Ti6AlGaC (space group F-43m) was studied in DFT-PBEsol, where its formation energy equals -0.5 eV per atom.
Within hybrid DFT (HSE06), a neutral Ti antisite on the Al site (next to 2 Co and 6 Ni) in Al₄Ni₄CoTi (space group P1) (30-atom supercell, elemental reference states) (remark: doubtful: it includes the strain energy of another functional's geometry) is found to have a formation energy of 0.5 eV.
Within hybrid DFT (HSE06), the (110) AlCoFe₂ surface (space group F4̄3m) (8.0 Å thick film) is found to have an electronic DOS in a window of about ±0.2 eV centered on the Fermi energy of 0.227 states/eV per atom, a spin polarisation of the electronic states near the Fermi level of 22.08 % and a largest local magnetic moment (spin contribution) of 3.125 μ_B.
LuLiTe₂ (space group P3̄m1) was studied in DFT-PBEsol, where its elastic modulus C13 equals 15.11 GPa, its elastic modulus C33 equals 63.91 GPa, its elastic modulus C44 equals 25.06 GPa, its polycrystalline Poisson's ratio ν (Hill average) equals 0.210, its aggregate compressional wave velocity VP equals 3.208 km s⁻¹ and its transverse elastic wave velocity in the polycrystal equals 1.944 km s⁻¹.
Neutral Cu in an interstitial position in WTaSe₃Te (space group Imm2) (24-atom host supercell) was studied in SOGGA11, where its electronic DOS in a window of about ±0.4 eV centered on the Fermi energy equals 0.267 states/eV per atom.
Within vdW-DF3-opt2, the (100) surface of CsAlH2 (space group Cmcm) (5.9 Å film) (remark: doubtful: it includes the strain energy of another functional's geometry) is found to have a surface formation energy of 0.4 J/m2.
the (112̄0) AlGa₄N₂As₃ surface (space group R3m) (3.7 Å thick film) was studied in BEEF-vdW (remark: doubtful: it includes the strain energy of another functional's geometry), where its surface formation energy equals 0.1 J/m2.
Within DFT (r2SCAN), FeGa4Al (space group I4/mcm) is found to have a formation energy of -0.1 eV per atom.
Within DFT-PBEsol, a Hf-for-Nb substitution (7-fold site) in Nb₃B₄ (space group C2/m) (substituted fraction x = 1/15) is found to have an electronic DOS in a window of about ±0.4 eV centered on the Fermi energy of 0.283 states/eV per atom.
Br substituting for Se (site 2 of 2) in W2SSe2Te (space group P3m1) (1 in 8) was studied in rev-vdW-DF2, where its calculated maximum bandgap in the neighbourhood of the Fermi energy equals 0.340 eV and its calculated E_gap (HOMO-LUMO) equals 0.000 eV.
Within DFT-PBEsol, Al₂Ni (space group I4/mmm) is found to have an electronic DOS in a window of about ±0.4 eV centered on the Fermi energy of 0.389 states/eV per atom.
A Hg-for-Al substitution in 211 MAX phase AlNb₂C (substituted fraction x = 1/8) was studied in optB88-vdW (remark: doubtful: it includes the strain energy of another functional's geometry), where its substitution energy equals 0.2 eV.